Calculated properties

* amorphous InGaZnO4 of low density (5.24 g/cm³), In atom (neighbours O at 2.06, 2.13, 2.18, 2.19, 2.26 and 2.46 Å; nearest metal Zn at 2.97 Å; 5.59 Å from the defect) at an O vacancy (charge +1; the missing O was bonded to 2 In and 1 Ga; nearest metals In at 1.9 Å, In at 2.0 Å, Ga at 2.1 Å, Ga at 2.9 Å and In at 3.5 Å): LAK on r²SCAN geometries (remark: not checked against measurements; a learned potential made the glass; the isotropic part lacks core polarization; this form is never the stable one in HSE06) isotropic hyperfine constant A_iso of ¹¹⁵In 86.0 MHz, ¹¹⁵In HFCC (smallest-magnitude principal component) 83.0 MHz, principal ¹¹⁵In hyperfine coupling constant of intermediate magnitude 83.0 MHz, principal value of A(¹¹⁵In) with the largest magnitude 93.0 MHz
* the CsCl-type NiAl(110) / about 10 Å of melt-quenched Ti2ON / CsCl-type NiAl(110) junction, the lowest in energy of 3 small samples, listed from the bottom up, close-packed rows parallel: LDA + Landauer transport (remark: the same calculation in r2SCAN missed its lab check on sharp joins of pure metals; a learned potential made the glass; its magnetic state is unsure) Sharvin-corrected specific resistance 3.95 fΩ m², mean reflection coefficient for electrons 80.6 %, Landauer–Büttiker conductance per unit area 0.2039 ×10¹⁵ S/m²
* dissociative electron attachment to gas-phase GaClI2 yielding Cl⁻ and GaI2: CCSD(T)//ωB97X-D3(BJ) (remark: not checked against measurements) thermochemical threshold at 0 K 0.48 eV
* aqueous-phase Si–F bond scission in Si(OH)F2-F by water (aided by HF), 3 further explicit waters, etchant at 1 mol/L, associative path: DLPNO-CCSD(T)/CBS//B3LYP-D4 plus ωB97M-V/SMD solvation (remark: this method missed its lab check) activation free energy at 25 °C (largest rise from the reactants or any earlier minimum, on or off the pathway) 73.5 kJ/mol, log₁₀(k_TST/s⁻¹) per bond (25 °C, [etchant] = 1 M) -0.1
* RuO3(OH) adsorbed on Ru(0001): r²SCAN+rVV10//rev-vdW-DF2 (remark: the same calculation in rev-vdW-DF2 missed its lab check; some starts fell apart, so it may be short-lived) formation energy referenced to solid Ru and gas-phase H2O and H2 0.84 eV
* gaseous VO, name: vanadium monoxide: CCSD(T)//ωB97X-D3(BJ) ionization energy (adiabatic) 7.28 eV
* CH3CHO(ads) → CH3CO(ads) + H(ads) on the Rh(111) surface: r²SCAN+rVV10//rev-vdW-DF2 (remark: not checked against measurements; the slab's lower magnetic state isn't used) reaction energy with each species adsorbed separately -0.70 eV
* reaction TiCl4* + SiH3* → TiCl3* + SiH3Cl* on Si-terminated C49-TiSi2(021) (axes a < c < b): RPBE//rev-vdW-DF2 (remark: a lower minimum lies just before the saddle; DFT didn't follow the whole path) barrier height from the separately adsorbed reactants 1.37 eV
* polar Pca2₁ orthorhombic Hf0.25Zr0.75O2, stress-free, one quasi-random Zr24Hf8O64 cell: r²SCAN+rVV10 a-axis length 5.260 Å, b lattice parameter 5.050 Å, lattice constant c 5.073 Å
* gaseous AlF2Br⁻, doublet, anion of: bromodifluoroaluminium: ωB97X-D3(BJ) harmonic frequency 1 of 6 (lowest to highest) 144 cm⁻¹, harmonic frequency 2 of 6 (lowest to highest) 171 cm⁻¹, harmonic frequency 3 of 6 (lowest to highest) 266 cm⁻¹, harmonic frequency 4 of 6 (lowest to highest) 344 cm⁻¹, harmonic frequency 5 of 6 (lowest to highest) 680 cm⁻¹, harmonic frequency 6 of 6 (lowest to highest) 758 cm⁻¹
* C2H6 adsorbed on α-cristobalite SiO2(101) with 2.4 × 10¹⁴ OSiMe3 and 2.4 × 10¹⁴ OH per cm², coverage 0.61 per nm², intact: r²SCAN+rVV10 (remark: one of several forms of this termination) E_def(surface) 0.01 eV, adsorbate distortion energy 0.00 eV, interaction energy between the deformed adsorbate and the deformed surface -0.32 eV, non-local van der Waals contribution to the adsorption energy -0.22 eV
* the aqueous cleavage of the Si-O bond of Si(OH)2-O in the ring Si(OH)2O(SiH2O)4 (a cluster model of SiO2) by HF with H3O⁺, 3 further explicit waters, etchant at 1 mol/L, its parts already together, associative path: r²SCAN-D4/SMD//B3LYP-D4 (remark: this method missed its lab check) complexation free energy at 25 °C (reactant complex minus separated reactants) 19.6 kJ/mol, ΔG_TS1 referenced to the separate reactants (Si–F bond making and H transfer, T = 25 °C) 61.3 kJ/mol, Gibbs free energy at 25 °C of adduct intermediate Int1 referenced to the infinitely separated reactants 38.9 kJ/mol, G_rel of the 2nd TS (H transfer, 25 °C, reference: reactants at infinite separation) 42.3 kJ/mol, Gibbs free energy of the second intermediate (adduct) relative to the separated reactants at 25 °C 24.8 kJ/mol, Gibbs energy ΔG of transition state 3 (involving 2 hydrogen transfers) at 25 °C referenced to the reactants at infinite separation 34.3 kJ/mol
* electron-impact ion-pair formation from gas-phase HfOF2 giving HfOF⁺ and F⁻: PBE0-D3(BJ)//ωB97X-D3(BJ) (remark: not checked against measurements) thermochemical threshold at 0 K 10.78 eV
* Re adatom on free-standing 1L 1H-MoS2 with one top-face S atom exchanged for O: HSE06+rVV10 on r²SCAN+rVV10 geometries (remark: the same calculation in r2SCAN+rVV10 missed its lab check; a second code binds it more weakly) binding energy at the most stable site, relative to the free atom (positive = bound) 3.25 eV, ETS − E_free atom for penetration through the sheet -0.49 eV
* a-GaZnO (Ga:Zn = 1:2), Zn atom (neighbours O at 1.93, 1.94, 1.96 and 1.97 Å; nearest metal Zn at 2.78 Å; 4.0 Å from the defect) at an O vacancy (charge +1; the missing O was bonded to 1 Ga and 3 Zn; nearest metals Zn at 2.0 Å, Zn at 2.1 Å, Zn at 2.3 Å, Zn at 3.0 Å and Ga at 3.0 Å): r2SCAN (remark: a learned potential made the glass; this form is never the stable one in HSE06) site-projected s spin magnetisation (PAW sphere) -0.002 electrons, p spin population ρp inside the atom's PAW sphere -0.002 electrons, local d spin magnetization in the PAW sphere 0.003 electrons
* pair of neutral H and Nb atoms in vacuum, lowest electronic state found, relative to the separate atoms: scalar-relativistic LDA (remark: not checked against measurements) interatomic potential energy U(r) at r = 0.25 Å 542.0 eV, interatomic potential energy U(r) at r = 0.3 Å 375.1 eV, interatomic potential energy U(r) at r = 0.35 Å 270.9 eV, interatomic potential energy U(r) at r = 0.4 Å 199.5 eV, interatomic potential energy U(r) at r = 0.45 Å 148.2 eV, interatomic potential energy U(r) at r = 0.5 Å 110.9 eV
* zincblende SiGe (F-43m), interstitial F atom paired with a Si vacancy, an ordered alloy, net spin 0 μB at charge +1 and 1 μB at charge 0: HSE06 + one-dimensional multiphonon theory (remark: the same atoms are lower as another defect; the carrier changes its orbital on the way; from an extrapolated curve; other routes probably dominate; such values missed their lab check badly, and real capture can be far faster) electron capture cross section by direct multiphonon emission at 300 K for the defect in charge state +1 1.5e-19 cm², electron capture cross section by direct multiphonon emission at 150 K for the defect in charge state +1 8.8e-23 cm², electron capture cross section by direct multiphonon emission at 450 K for the defect in charge state +1 4.9e-18 cm², direct multiphonon electron capture coefficient at 300 K for the defect in charge state +1 3e-12 cm³/s, thermal activation energy of σn near 300 K, electron capture at q = +1 0.25 eV
* 0.25 ML O(fcc)/Ir(111)-(2×2), C atom (in CH3; bonded to 3 H, and to Ir of the surface; one of 2 alike) of reacted InMe3 (split into CH3In (on Ir) and 2 × CH3 (on Ir)), coverage 0.98 per nm²: r²SCAN on r²SCAN+rVV10 geometries (remark: other products may be lower) Bader charge on C in the ground state -0.16 e, net Bader charge of the core-ionized carbon atom, core-hole charge included -1.11 e, change in adsorbate Bader electron population from the ground state to the core-hole state (overestimates electron transfer) 0.76
* clean GaN(10-10), band of the bend of OH bonded to Ga (one mode per cell) at the reacting site after the step H2O(g) → OH* + H* (at two bonded surface atoms (bare Ga and bare N)), 1.3 nm² cell: PBEsol (remark: the product may have lower forms) harmonic vibrational frequency 880 cm⁻¹
* Ca/Si co-substituted wurtzite AlN with cation-site fractions of 8.33% Ca and 8.33% Si, (0001) film at 0% biaxial strain, one quasi-random Al40Ca4Si4N48 cell, uniform polarization reversal through the layered hexagonal structure: LDA (remark: not checked against measurements) energy barrier for polarization reversal 426.0 meV per formula unit, ΔE between final and initial polarization states, E_final − E_initial, with dopants kept on their original sites 1.9 meV per formula unit, ½ΔP on switching, c-axis component 133.8 μC/cm2
* amorphous In-Ga oxide (In:Ga = 1:1), O atom (bonded to 1 In and 2 Ga at 1.89 to 2.21 Å), defect-free, quenched sample 3: r2SCAN (remark: such values missed their lab check; a learned potential made the glass) ¹⁷O C_Q 2.97 MHz, electric-field-gradient (EFG) asymmetry η 0.66
* a free-standing (100) film of 6 cation layers cut from β (C2/m) Ga2O3, indexed on a 12.2 × 3.0 × 5.8 Å cell, 2×1 cell, with 4 HF taken up on each face per 35 Å² cell: LDA on r²SCAN+rVV10 geometries (remark: not checked against measurements; some molecules are loosely bound and turn easily; sensitive to the arrangement of H) absolute value of the vacuum-level discontinuity across the film 0.00 eV
* Rh(acac)(CO) + HCl → RhH(acac)Cl(CO) (gas-phase oxidative addition), acac: acetylacetonate: collision theory for hard spheres 5 Å across (remark: not checked against measurements; no saddle was found, and the real rate may be far lower; one step's saddle wasn't found in DFT; may be far slower at low pressure) log10 k∞ at 100 °C (upper limit, k∞ in cm³ molecule⁻¹ s⁻¹) -9.4, log10 k∞ at 200 °C (upper limit, k∞ in cm³ molecule⁻¹ s⁻¹) -9.4, log10 k∞ at 300 °C (upper limit, k∞ in cm³ molecule⁻¹ s⁻¹) -9.3, log10 k∞ at 400 °C (upper limit, k∞ in cm³ molecule⁻¹ s⁻¹) -9.3
* loss of OH from ZrCl(OH)2 to give ZrCl(OH) in the gas phase: CCSD(T)//ωB97X-D3(BJ) (remark: not checked against measurements; a ground state's spin is unsure) bond dissociation energy (BDE) at 0 K 5.77 eV
* the gas-phase reaction Hf(NMe2)3(NiPr2) → Hf(NHiPr)(NMe2)3 + propene: PBE0-D3(BJ) (remark: not checked against measurements) ΔrH(298 K) 80.0 kJ/mol, reaction entropy at 298 K and 1 bar 197 J/(mol K)
* zincblende indium(III) antimonide, interstitial Ta atom, with the pure elements as reservoirs: rev-vdW-DF2 with HSE06 band edges (remark: an unsure finite-size correction; a lower state may be missing; not checked against measurements) formation energy with the Fermi level at midgap 3.52 eV, stable charge state q at midgap EF 2 e
* B substituting for Si at the coincidence interface of Si-terminated CoSi2(111) with Ru(0001), one solute atom per 0.86 nm², matched at 7:13 surface cells, rotated by 5.2°, Ru strained by 2% and 2%: PBEsol (remark: not checked against measurements; an idealized interface, with no sites tried inside the Ru) lowest segregation energy, referenced to a substitutional site in bulk CoSi2 (negative values favour segregation) -1.07 eV
* scandium adatom on freestanding polycrystalline-type graphene with a 21.8° tilt grain boundary of pentagon-heptagon (5-7) dislocations: r²SCAN+rVV10 (remark: not checked against measurements) permeation barrier across the sheet, referenced to the landing site 5.97 eV
* hydroxylated (-111) face of monoclinic-phase HfO2 bearing 2.3 terminal and 2.3 bridging OH groups per square nanometer, O atom (in C6H17HfN2O; bonded to H and Hf, and to Hf of the surface) of the adsorbed product of the step O-Hf(NEtMe)3* + H2O → O-Hf(NEtMe)2(OH)* + HNEtMe (earlier: Hf(NEtMe)4 binds at O-H and loses NEtMe as HNEtMe), coverage 0.76 per nm²: PBEsol ΔSCF on r²SCAN+rVV10 geometries (remark: its lab check passed, but had no case like this; the product may have lower forms) binding energy Eb of the oxygen 1s level with respect to the vacuum level of the surface without adsorbates (calibrated to one measured line) 537.29 eV, binding energy offset of the oxygen 1s photoemission peak from the substrate's own peak 1.95 eV
* reaction Rh(cyclo[CCHCHCHCH])(C2H4)2* → Rh(C2H4)2* + cyclo[CCHCHCHCH]* on Si-terminated MnP-type RhSi(011) (axes b < a < c): harmonic transition-state theory on optB88-vdW//rev-vdW-DF2 (remark: the same calculation in rev-vdW-DF2 missed its lab check on barriers; the saddle has no imaginary mode on a rigid slab; the barrier may be too low, as DFT didn't follow the whole path) log10 of the rate constant of the forward reaction in s⁻¹ at 200 °C 3.7, log10 of the rate constant of the forward reaction in s⁻¹ at 300 °C 5.2, log10 of the rate constant of the forward reaction in s⁻¹ at 400 °C 6.2, log10 of the site-normalized backward rate constant in s⁻¹ at unit coverages, 300 °C 1.4
* gaseous Ru(allyl)I(CO), name: (allyl)(carbonyl)iodoruthenium: binary-encounter-Bethe (BEB) theory on Hartree-Fock orbitals with an ωB97M-V threshold (remark: not checked against measurements; Hartree-Fock's electronic state may differ from DFT's) electron-impact ionisation rate coefficient for Maxwellian electrons at kT = 2 eV 9.9e-16 m³/s, electron-impact ionisation rate coefficient for Maxwellian electrons at kT = 3 eV 6.3e-15 m³/s, electron-impact ionisation rate coefficient for Maxwellian electrons at kT = 5 eV 3.4e-14 m³/s, electron-impact ionisation rate coefficient for Maxwellian electrons at kT = 10 eV 1.5e-13 m³/s
* subsurface interstitial C under the Co/Si-terminated CoSi2(110) surface, 1.2 C atoms/nm², most stable site up to 2.15 Å deep: BEEF-vdW on rescaled rev-vdW-DF2 geometries (remark: the same calculation in rev-vdW-DF2 missed its lab check on pure metals) absorption energy (C referenced to gas-phase CH4 − 2 H2, negative = exothermic) 2.90 eV, E − E(C on surface) 0.49 eV